First-principles data

vdW-DF-C09 predicts that a sheet of SnBi2Te4 has an E_vac − E_VBM of 5.16 eV. DFT-LDA gives a freestanding sheet of Ga4N3Cl3 (uniaxial Δa/a0 = -2%, with a the shortest lattice vector) (remark: doubtful) an E_vac − E_VBM of 6.73 eV. rSCAN predicts that a freestanding sheet of SnGeO4 has an E_vac − E_VBM of 8.93 eV. GGA-PBEsol predicts that a freestanding sheet of GaS has an E_vac − E_VBM of 6.24 eV. GGA-PBE predicts that a freestanding sheet of SnO2 has an E_vac − E_VBM of 8.36 eV. PBE+D3(BJ) predicts that a freestanding sheet of Sb2SSeI2 (under an in-plane biaxial strain of +1.5%) has an E_vac − E_VBM of 6.06 eV. HSE06@PBE predicts that a freestanding sheet of GeSb2Se4 (remark: doubtful) has an E_vac − E_VBM of 5.08 eV. LAK predicts that a sheet of MoSeTe (+3% uniaxial strain along a shortest lattice vector) (remark: doubtful) has an E_vac − E_VBM of 4.81 eV. rev-vdW-DF2 gives a freestanding sheet of PtSnS2Se2 (in-plane uniaxial ε = +2%, ⊥ shortest lattice translation) (remark: doubtful) an E_vac − E_VBM of 5.53 eV. RPBE predicts that a freestanding sheet of CrI3 has an E_vac − E_VBM of 5.64 eV. GGA-PBE predicts that a sheet of GaSbSe2Te (remark: doubtful) has an E_vac − E_VBM of 5.34 eV. HSEsol gives a freestanding sheet of In2TeSe (remark: doubtful) an E_vac − E_VBM of 5.93 eV. GGA-PBE predicts that a freestanding sheet of SnHf2S3Se3 has an E_vac − E_VBM of 5.96 eV. GGA-PBEsol gives a freestanding sheet of GeSb2Se2Te2 (remark: doubtful) an E_vac − E_VBM of 5.16 eV. rSCAN predicts that a freestanding sheet of MoV2O8 (uniaxial Δa/a0 = -0.5%, with a the shortest lattice vector) (remark: doubtful) has an E_vac − E_VBM of 8.83 eV. HSE06+D3(BJ) gives a freestanding sheet of GaInSe2 (remark: doubtful: the step to a band edge, which was taken from another method's bands, may not hold here) an E_vac − E_VBM of 6.36 eV. GGA-PBE predicts that a freestanding sheet of Cr2F3Cl3 (remark: doubtful) has an E_vac − E_VBM of 6.31 eV. MS2 gives a freestanding sheet of Sn2SeTe an E_vac − E_VBM of 4.05 eV. r2SCAN meta-GGA gives a freestanding sheet of Pt2TiS2Se4 (uniaxial strain of +2% parallel to the shortest primitive vector, no Poisson relaxation) (remark: doubtful) an E_vac − E_VBM of 5.94 eV. GGA-PBE gives a sheet of BePTe3 an E_vac − E_VBM of 4.80 eV. PBEsol+U gives a freestanding sheet of GaCrS2Cl2 (remark: doubtful) an E_vac − E_VBM of 6.44 eV. DFT-LDA predicts that a freestanding sheet of BiSbSe2Te (under an in-plane biaxial strain of +2%) has an E_vac − E_VBM of 5.79 eV. HSE06@PBE gives a sheet of AlCl3 (-2% biaxial strain in its plane) an E_vac − E_VBM of 8.75 eV. HSE06 hybrid DFT gives a freestanding sheet of MoS2 (under an in-plane biaxial strain of +1.5%) an E_vac − E_VBM of 6.37 eV.